formula, space group, system, method, remark, result
Mg1 Rh5 Ta4, P4/mmm, "V_Ta (q = 0) defect (site 2 of 2), 40-atom cell", GGA-PBEsol, -, electronic density of states near the Fermi level (within about 0.4 eV) 0.739 states/eV per atom
As2 Ca1 Sr1 Zn1, Cmc21, "(110)-oriented surface, 8.2 Å film", HSE, -, VBM depth below vacuum 3.54 eV
F4 Tl2 V1, I4/mmm, -, HSE, -, max. atomic spin moment m_s 2.669 Bohr magnetons
ordered GeSe0.5Te0.5, -, 2D sheet, GGA-PBEsol, doubtful, electron affinity 3.63 eV
SrAg3Ga2, C2/m, "(100) surface, 14.8 Å film", r²SCAN+SOC, -, theoretical bandgap energy 0.00 eV
Cu7 Ni1, P2/m, "V_Cu (q = 0) defect (site 2 of 5), 32-atom cell, Ni-rich", r²SCAN, -, E_f 1.23 eV
Bi1 La2 Sb1 Te2, P-4m2, "Bi_Te (q = 0) defect, 24-atom cell, from the pure elements", DFT-LDA, doubtful: it includes the strain energy of another functional's geometry, E_f 1.83 eV
Ag5 Al7 Sr1, Imm2, "Pd_Ag defect (12-fold site), 10% Pd", r²SCAN, -, electronic density of states near the Fermi level (within about 0.4 eV) 0.253 states/eV per atom